{"compound": "CdZn2S2Se", "space_group": "P3m1", "system": "-1.2% biaxial strain in the (0001) plane", "method": "MACE-MPA-0+D3(BJ) (machine-learned potential)", "total energy per atom referenced to zero strain [meV atom⁻¹]": 2.189, "⟨σ_∥⟩ (tension positive) [GPa]": -1.332}
{"compound": "ZrRbBr₃", "space_group": "P6₃/mmc", "system": "+1.5% shear strain between [1-100] and [11-20]", "method": "PET-OMat-S (machine-learned potential)", "total energy per atom referenced to zero strain [meV atom⁻¹]": 0.141, "shearing stress [GPa]": 0.090}
{"compound": "ZrHf₂S₆", "space_group": "P-3m1", "system": "-2.25% biaxial strain in the (0001) plane, other dimensions held", "method": "PBE+D3(BJ)", "total energy per atom referenced to zero strain [meV atom⁻¹]": 12.64, "⟨σ_∥⟩ (tension positive) [GPa]": -4.224}
{"compound": "In₅PAs₂Sb₂", "space_group": "Imm2", "system": "+1.5% biaxial strain in the (001) plane", "method": "MACE-MPA-0+D3(BJ) (machine-learned potential)", "total energy per atom referenced to zero strain [meV atom⁻¹]": 1.983, "⟨σ_∥⟩ (tension positive) [GPa]": 0.696}
{"compound": "Mo₃TiS₆Se₂", "system": "two-dimensional (2D) nanosheet, +1% biaxial strain in its plane", "method": "GFN1-xTB (tight binding)", "total energy per atom referenced to zero strain [meV atom⁻¹]": 1.702, "average in-plane stress (tensile positive) [N/m]": 0.781}
{"compound": "SnGe", "space_group": "Imm2", "system": "-1% uniaxial strain along [010]", "method": "MACE-MPA-0 (machine-learned potential)", "total energy per atom referenced to zero strain [meV atom⁻¹]": 0.429, "applied uniaxial stress (σ > 0 for tension) [GPa]": -0.479}
{"compound": "Zn₂HgO₃", "space_group": "R3", "system": "+2.4% biaxial strain in the (0001) plane", "method": "vdW-DF-C09", "total energy per atom referenced to zero strain [meV atom⁻¹]": 5.982, "⟨σ_∥⟩ (tension positive) [GPa]": 2.904}
{"compound": "TiWO₄", "space_group": "Cmmm", "system": "+2% biaxial strain in the (010) plane, other dimensions held", "method": "PET-OMat-S (machine-learned potential)", "remark": "doubtful: it relaxed to a cell whose proportions differ from the given one's by over 8%", "total energy per atom referenced to zero strain [meV atom⁻¹]": 14.77, "⟨σ_∥⟩ (tension positive) [GPa]": 9.798}
{"compound": "ZrHf₃O₈", "space_group": "P-4m2", "system": "+1.5% uniaxial strain along [100], other dimensions held", "method": "PET-OMat-S+D3(BJ) (machine-learned potential)", "total energy per atom referenced to zero strain [meV atom⁻¹]": 2.855, "applied uniaxial stress (σ > 0 for tension) [GPa]": 5.437}
{"compound": "AlGaN₂", "space_group": "P3m1", "system": "+1.5% biaxial strain in the (0001) plane", "method": "PET-OMat-S (machine-learned potential)", "total energy per atom referenced to zero strain [meV atom⁻¹]": 6.406, "⟨σ_∥⟩ (tension positive) [GPa]": 5.993}
{"compound": "Y₃Ge₆N₁₁", "space_group": "P4bm", "system": "+1% biaxial strain in the (001) plane", "method": "PBEsol", "total energy per atom referenced to zero strain [meV atom⁻¹]": 1.469, "⟨σ_∥⟩ (tension positive) [GPa]": 2.006}
{"compound": "Al₃ScO₆", "space_group": "R3", "system": "-0.5% biaxial strain in the (0001) plane", "method": "PBEsol", "total energy per atom referenced to zero strain [meV atom⁻¹]": 0.847, "⟨σ_∥⟩ (tension positive) [GPa]": -2.593}